Crystal  Space group  Case  Theory  Remark  Maximum local spin moment [Bohr magnetons]
TiMnO4  I-4m2  -  PBEsol  -  2.407
molybdenum dioxide (MoO₂)  Fm-3m  (311) face, film 8.9 angstroms in thickness  LDA  doubtful  0.756
PdNiF₆  R-3  (11-20) face, film 12.3 angstroms in thickness  HSE06  -  1.794
Nb2WVS8  Pmm2  neutral Nb vacancy (site 2 of 2), 24-atom cell  rVV10  -  0.198
Mg₂MnCoNi₄N₂  I4/mmm  -  LDA  not the ground state; doubtful: differences from other cells or methods may come from unequal k-meshes, smearings or other settings  2.093
magnesium boron nitride (Mg₃BN₃)  P4/mmm  B-site Sb, 1-in-8 replacement  r²SCAN  -  0.141
calcium ruthenium trioxide (CaRuO₃)  -  (001) film, approx. thickness 8 Å, Se instead of the outermost O  HSE03  -  1.080
ordered Ga₀.₂₅Al₀.₇₅As  Cm  neutral antisite Al on the As sublattice (site 1 of 8), supercell size: 32 atoms  LDA  -  0.000
Li₂CrF₆  P4₂/mnm  -  HLE16  -  2.432
stibnite antimony sulfide  -  Sb-site W (5-fold site), 1-in-16 replacement  r2SCAN+rVV10  doubtful  1.627
VB₂F₈  C2/m  -  rVV10  -  2.416
FrCoF₃  P6₃/mmc  -  r²SCAN  -  2.673